r2SCAN+SOC gives trigonal GeSiC (#156) (-2% uniaxial strain along [0001]) a density of states within about 0.2 eV of the Fermi level of 0.167 states/eV per atom and a uniaxial stress, positive in tension of -5.232 GPa.
HSEsol predicts that orthorhombic Ti3Ru (#71) has a density of states within about 0.2 eV of the Fermi level of 0.728 states/eV per atom and a mean Fermi velocity of 3.288 10⁵ m/s.
PBEsol gives SrHg2Al2 (I4/mmm) a density of states within about 0.2 eV of the Fermi level of 0.356 states/eV per atom, a shear modulus (Hill average) of 28.25 GPa, a Young's modulus (Hill average) of 73.66 GPa, an elastic constant C11 of 99.14 GPa, an elastic constant C12 of 32.95 GPa and an elastic constant C13 of 52.65 GPa.
PBEsol+SOC predicts that tetragonal BaZn3Si (#107) has a density of states within about 0.2 eV of the Fermi level of 0.410 states/eV per atom.
HSE06 predicts that tetragonal MoRh2Cu (#139) has a density of states within about 0.2 eV of the Fermi level of 0.393 states/eV per atom and a mean Fermi velocity of 6.374 10⁵ m/s.
LDA gives hexagonal RhAl3 (#194) (on the lattice of CoAl3) a density of states within about 0.2 eV of the Fermi level of 0.196 states/eV per atom.
TM predicts that orthorhombic Ir3Au (#65) has a density of states within about 0.2 eV of the Fermi level of 1.420 states/eV per atom and a mean Fermi velocity of 3.482 10⁵ m/s.
MGGAC gives trigonal TaNb2W3C3 (#156) a density of states within about 0.2 eV of the Fermi level of 0.338 states/eV per atom.
PBEsol predicts that tetragonal Pd5GaP (#123) has a density of states within about 0.2 eV of the Fermi level of 0.116 states/eV per atom.
r2SCAN gives tetragonal RhPt2Sn (#123) (+1.2% uniaxial strain along [110]) a density of states within about 0.2 eV of the Fermi level of 0.626 states/eV per atom, a mean Fermi velocity of 3.018 10⁵ m/s, an energy relative to the unstrained cell of 1.919 meV/atom and a uniaxial stress, positive in tension of 2.992 GPa.
PBEsol gives tetragonal Zr4HfRu (#123) a density of states within about 0.2 eV of the Fermi level of 1.019 states/eV per atom, a shear modulus (Hill average) of 52.94 GPa, a Young's modulus (Hill average) of 138.4 GPa, an elastic constant C11 of 218.1 GPa, an elastic constant C12 of 71.92 GPa and an elastic constant C13 of 90.08 GPa.
MS2 predicts that orthorhombic WPt2 (#63) has a density of states within about 0.2 eV of the Fermi level of 0.419 states/eV per atom.
PBEsol gives orthorhombic Y2ZrScP2 (#71) (-1.6% biaxial strain in the (001) plane) a density of states within about 0.2 eV of the Fermi level of 1.018 states/eV per atom, an energy relative to the unstrained cell of 6.561 meV/atom and a mean in-plane stress, positive in tension of -3.436 GPa.
PBEsol gives Ta2Al3 (Fdd2) a density of states within about 0.2 eV of the Fermi level of 0.585 states/eV per atom.
MS0 predicts that rhombohedral Zr2AlN (#166) has a density of states within about 0.2 eV of the Fermi level of 0.358 states/eV per atom and a mean Fermi velocity of 4.918 10⁵ m/s.
MS2 predicts that inverse Heusler Fe2CoGa has a density of states within about 0.2 eV of the Fermi level of 1.037 states/eV per atom, a mean Fermi velocity of 2.422 10⁵ m/s, a spin polarisation near the Fermi level of -55.31 % and a largest spin moment on one atom of 2.554 μB.
LDA gives rhombohedral tantalum diboride (#166) a density of states within about 0.2 eV of the Fermi level of 0.415 states/eV per atom and a mean Fermi velocity of 5.593 10⁵ m/s.
PBEsol predicts that hexagonal BaCuSn (#187) (on the lattice of BaAuSn) has a density of states within about 0.2 eV of the Fermi level of 0.558 states/eV per atom and a mean Fermi velocity of 4.252 10⁵ m/s.
HSE06+D3(BJ) predicts that hexagonal VHfS4 (#187) (on the lattice of WHfS4) has a density of states within about 0.2 eV of the Fermi level of 0.052 states/eV per atom, a spin polarisation near the Fermi level of 66.44 % and a largest spin moment on one atom of 1.130 μB.
r2SCAN-L predicts that tetragonal SrMg2Sn2 (#139) (+1.2% uniaxial strain along [110]) has a density of states within about 0.2 eV of the Fermi level of 0.301 states/eV per atom, an energy relative to the unstrained cell of 0.636 meV/atom and a uniaxial stress, positive in tension of 0.524 GPa.
vdW-DF2 predicts that cubic HgNi (#221) (-1.5% biaxial strain in the (001) plane) has a density of states within about 0.2 eV of the Fermi level of 0.719 states/eV per atom, a mean Fermi velocity of 4.775 10⁵ m/s, an energy relative to the unstrained cell of 0.541 meV/atom and a mean in-plane stress, positive in tension of -0.263 GPa.
LDA predicts that orthorhombic IrPdSi2 (#31) has a density of states within about 0.2 eV of the Fermi level of 0.182 states/eV per atom.
vdW-DF3-opt2 predicts that hexagonal Ni2SnSb (#187) (+2.4% biaxial strain in the (0001) plane) has a density of states within about 0.2 eV of the Fermi level of 0.511 states/eV per atom, a mean Fermi velocity of 6.468 10⁵ m/s, an energy relative to the unstrained cell of 10.90 meV/atom and a mean in-plane stress, positive in tension of 4.540 GPa.
sX-LDA predicts that hexagonal MgTa2C (#194) has a density of states within about 0.2 eV of the Fermi level of 0.241 states/eV per atom.